Computed values

According to PBEsol, a neutral vacancy on the aluminum sublattice (site 2 of 5) in TiNb₂Al₉ in C2/m (36-atom host supercell) has a mean outward NN displacement Δr around the defect of -0.056 Å and a maximum atomic displacement in the host lattice of 0.172 Å.
At the LDA level, neutral cobalt on the manganese site in TiCo₂Mn in Fm3̄m (32-atom host supercell) shows a mean outward NN displacement Δr around the defect of 0.031 Å and a maximum atomic displacement in the host lattice of 0.055 Å.
At the PBE level, a neutral W vacancy (site 1 of 2) in WRuN2 in P3m1 (32-atom cell) shows a mean outward NN displacement Δr around the defect of 0.005 Å and a maximum atomic displacement in the host lattice of 0.474 Å.
At the PBEsol level, a neutral vacancy on the gallium sublattice in CuAu-I ordered InGaAs₂ (32-atom host supercell) shows a mean outward NN displacement Δr around the defect of -0.303 Å and a maximum atomic displacement in the host lattice of 0.315 Å.
According to LDA, a neutral vacancy on the sulfur sublattice in zirconium silicon sulfide in P4/nmm (24-atom host supercell) has a mean outward NN displacement Δr around the defect of 0.018 Å and a maximum atomic displacement in the host lattice of 0.049 Å.
According to PBE+D3(BJ), a neutral vacancy on the sulfur sublattice (site 3 of 3) in TiSnS₃Se in P3m1 (24-atom host supercell) has a mean outward NN displacement Δr around the defect of 0.281 Å and a maximum atomic displacement in the host lattice of 0.286 Å.
According to PBE, a neutral vacancy on the manganese sublattice in manganese(II) selenide in R3̄m (28-atom host supercell) has a mean outward NN displacement Δr around the defect of 0.102 Å and a maximum atomic displacement in the host lattice of 0.115 Å.
According to r2SCAN, neutral scandium on the indium site (site 1 of 3) in ScInN₂ in Pmm2 (24-atom host supercell) has a mean outward NN displacement Δr around the defect of -0.049 Å and a maximum atomic displacement in the host lattice of 0.072 Å.
At the PBEsol level, neutral zirconium on the barium site in Ba₂ZrSnO₆ in I4/m (30-atom host supercell) shows a mean outward NN displacement Δr around the defect of -0.135 Å and a maximum atomic displacement in the host lattice of 1.660 Å.
At the PBEsol level, a neutral vacancy on the lithium sublattice in Suzuki phase Li₆MgF₈ (30-atom host supercell) shows a mean outward NN displacement Δr around the defect of 0.109 Å and a maximum atomic displacement in the host lattice of 0.133 Å.
According to PBE, a neutral C vacancy (site 1 of 4) in NbSi3C4 in P3m1 (32-atom cell) has a mean outward NN displacement Δr around the defect of 0.084 Å and a maximum atomic displacement in the host lattice of 0.097 Å.
According to LDA, a neutral W vacancy in WMoSi4 in Cmmm (48-atom cell) has a mean outward NN displacement Δr around the defect of -0.054 Å and a maximum atomic displacement in the host lattice of 0.070 Å.
At the r2SCAN level, a neutral W vacancy (next to 6 Ge and 4 Si) in W4Ge3Si5 in Amm2 (24-atom cell) shows a mean outward NN displacement Δr around the defect of -0.033 Å and a maximum atomic displacement in the host lattice of 0.084 Å.
At the PBEsol level, neutral hafnium on the titanium site in hafnium titanate in P4̄2₁m (24-atom host supercell) shows a mean outward NN displacement Δr around the defect of 0.083 Å and a maximum atomic displacement in the host lattice of 0.118 Å.
At the PBE+D3(BJ) level, a neutral vacancy on the tellurium sublattice (next to 3 Nb) in TaNbTe₄ in P6̄m2 (24-atom host supercell) shows a mean outward NN displacement Δr around the defect of 0.254 Å and a maximum atomic displacement in the host lattice of 0.443 Å.
At the PBE+D3(BJ) level, a neutral vacancy on the gallium sublattice in InGaSe₂ in R3m (28-atom host supercell) shows a mean outward NN displacement Δr around the defect of -0.562 Å and a maximum atomic displacement in the host lattice of 1.217 Å.
At the PBEsol level, a neutral C vacancy (site 3 of 3) in Ta4C3 in R3m (28-atom cell) shows a mean outward NN displacement Δr around the defect of 0.020 Å and a maximum atomic displacement in the host lattice of 0.097 Å.
At the PBE level, a neutral vacancy on the niobium sublattice (next to 1 C and 5 N) in Nb₅CN₄ in I4/m (30-atom host supercell) shows a mean outward NN displacement Δr around the defect of -0.008 Å and a maximum atomic displacement in the host lattice of 0.169 Å.
At the PBEsol level, a neutral vacancy on the germanium sublattice in Zr₃Ge₃N₈ in R3 (28-atom host supercell) shows a mean outward NN displacement Δr around the defect of 0.297 Å and a maximum atomic displacement in the host lattice of 0.962 Å.
At the PBEsol level, a neutral vacancy on the oxygen sublattice (site 1 of 2) in Na₂BiNbO₆ in R3 (30-atom host supercell) shows a mean outward NN displacement Δr around the defect of -0.046 Å and a maximum atomic displacement in the host lattice of 0.985 Å.
According to PBE+D3(BJ), a neutral vacancy on the zirconium sublattice in ZrTiS₄ in P3̄m1 (24-atom host supercell) has a mean outward NN displacement Δr around the defect of -0.043 Å and a maximum atomic displacement in the host lattice of 0.046 Å.
At the PBEsol level, a neutral Ti vacancy in Ti in Fm-3m (36-atom cell) shows a mean outward NN displacement Δr around the defect of 0.019 Å and a maximum atomic displacement in the host lattice of 0.045 Å.
At the PBE level, a neutral Cs vacancy (site 2 of 2) in Cs2Rb2Cl3Br in Pmm2 (under +0.8% of biaxial strain in the (100) plane ({110} on the underlying tetragonal axes), 32-atom cell) shows a mean outward NN displacement Δr around the defect of -0.047 Å and a maximum atomic displacement in the host lattice of 0.443 Å.
At the PBEsol level, a neutral vacancy on the silicon sublattice (site 1 of 2) in GeSiO₄ in Pmmm (36-atom host supercell) shows a mean outward NN displacement Δr around the defect of 0.142 Å and a maximum atomic displacement in the host lattice of 0.203 Å.